{"compound": "SnS doped with sodium (10^19.43 cm⁻³) and lead (10^19.4 cm⁻³) at a growth temperature of 300 °C and an anion share of 1", "method": "VASP (PBEsol with hybrid band edges)", "remark": "in holes, at the solubility limit", "log10 doping limit (cm⁻³)": 19.71}
{"compound": "layered antiperovskite Li7O2Br3", "space_group": "I4/mmm", "method": "DD-r2SCANH with spin-orbit coupling", "bandgap difference (lowest direct − fundamental, DD-r2SCANH) [eV]": 0.19}
{"compound": "[Cu(2-aminopyrazine)(pyrazine)(SiF6)]", "method": "r2SCAN-D4 geometry with van der Waals radii", "free diameter of the channel bottleneck [angstrom]": 2.91}
{"compound": "IrPtSi", "space_group": "Pnma", "system": "(102) surface", "method": "r2SCAN meta-GGA", "specific surface energy [J/m²]": 2.36}
{"compound": "CsPH2", "space_group": "Imm2", "method": "r2SCAN meta-GGA", "calculated VBM–CBM gap [eV]": 2.20}
{"compound": "PH3/MgO(001) (Zn site)", "method": "CCSD(T) embedded in MP2 and periodic PBE-D3", "binding energy E_bind [eV]": 0.222}
{"compound": "Ga-doped Ge (10^20.22 cm⁻³) grown at 800 °C", "method": "Our DFT code (r2SCAN)", "remark": "in holes, at the solubility limit", "log10 doping limit (cm⁻³)": 20.88}
{"compound": "ZnInIO6", "space_group": "P321", "method": "HSE06+D3", "magnetic moment [μB/atom]": 0.00}
{"compound": "Hf2AsTe2", "space_group": "R3m", "method": "r2SCAN+rVV10", "formation energy from the elements [eV per atom]": -1.03}
{"compound": "monoclinic Cs3SbO4", "space_group": "#11", "method": "r2SCAN meta-GGA", "mass density [g/cm^3]": 4.78, "energy above the lowest-energy combination of other phases [meV/atom]": -168, "cohesive energy of the solid [eV per atom]": 3.70}
{"compound": "LaCuC", "space_group": "C2/m", "method": "r2SCAN+rVV10", "magnetic moment [μB/atom]": 0.00}
{"compound": "rhombohedral yttrium orthoaluminate", "space_group": "#167", "system": "(10-14) face", "method": "r2SCAN meta-GGA", "specific surface energy [J/m²]": 1.49}
{"compound": "tetragonal LaRhSi", "space_group": "#129", "method": "DFT (PBE)", "calculated VBM–CBM gap [eV]": 0.00, "experiment": "LaRhSi (cubic, P213): band gap 0 eV (a metal, no gap)"}
{"compound": "YPtSb", "space_group": "F-43m", "system": "(110) surface", "method": "r2SCAN meta-GGA", "specific surface energy [J/m²]": 1.24}
{"compound": "niobium-doped WSe2 with a dopant concentration of 10^20.51 cm⁻³, grown at 1100 °C and anion share 0.55", "method": "HSE06 with PBEsol spin-orbit shift", "thermal ionisation energy of the acceptor [eV]": 0.139}
{"compound": "monoclinic Pb5Sn4Te10", "space_group": "#12", "method": "DFT (PBEsol)", "mean atomic volume [Å^3/atom]": 32.6}
{"compound": "Re3B", "space_group": "C2/m", "method": "DFT (PBEsol)", "magnetic moment [μB/atom]": 0.00}
{"compound": "Na2Ru3Rh3P5", "space_group": "I-4m2", "system": "(001) surface, another cut", "method": "r2SCAN+rVV10", "specific surface energy [J/m²]": 0.73}
{"compound": "orthorhombic GaAlS3", "space_group": "#36", "method": "r2SCAN+rVV10", "mean atomic volume [Å^3/atom]": 19.6}
{"compound": "cubic LiIr2Al", "space_group": "#225", "system": "(210) face", "method": "r2SCAN meta-GGA", "specific surface energy [J/m²]": 2.31}
{"compound": "tetragonal Pb2LaF7", "space_group": "#87", "system": "ISPIN = 1", "method": "r2SCAN meta-GGA", "mass density [g/cm^3]": 7.33}
{"compound": "trigonal Hf3Si2N6", "space_group": "#164", "method": "r2SCAN meta-GGA", "magnetic moment [μB/atom]": 0.00}
{"compound": "trigonal Ce2N2Te", "space_group": "#164", "method": "r2SCAN+rVV10", "mean atomic volume [Å^3/atom]": 20.1}
{"compound": "C: diamond with 1 Si added and 2 C removed, structure 3f4c45", "method": "Our DFT code (PBEsol)", "energy relative to the initial configuration [eV]": -4.62}
{"compound": "Si: silicon with 2 Si removed, in charge state +1, structure 5427f2", "method": "r2SCAN meta-GGA", "energy relative to the initial configuration [eV]": -1.61}
{"compound": "trigonal TlAl3P2S2", "space_group": "#156", "method": "rev-vdW-DF2", "magnetic moment [μB/atom]": 0.00}
{"compound": "orthorhombic ordered ZrTa0.5Nb0.5", "space_group": "#71", "system": "(112) face", "method": "r2SCAN+rVV10", "E_vac − EF [eV]": 4.26}
{"compound": "hexagonal Mg2Nb3Si3", "space_group": "#193", "method": "DFT (PBE)", "magnetic moment [μB/atom]": 0.00}
{"compound": "NiSi2 on Si, type A, Pt first, 1/3 Sb in plane 0, doped to 3 × 10²⁰ cm⁻³", "method": "VASP (PBE)", "energy barrier for electrons [eV]": 0.176, "depth of the Fermi level in the slab's own bands [eV]": 0.00, "log10 specific contact resistivity, p-type [Ω cm²]": -8.69}
{"compound": "hexagonal LaYCu4", "space_group": "#191", "method": "r2SCAN meta-GGA", "mean atomic volume [Å^3/atom]": 19.4}
{"compound": "ErPt", "space_group": "Cmcm", "method": "r2SCAN meta-GGA", "remark": "4f moments left out", "magnetic moment [μB/atom]": 0.00}
{"compound": "orthorhombic ThOs2SiC", "space_group": "#63", "method": "r2SCAN meta-GGA", "magnetic moment [μB/atom]": 0.00}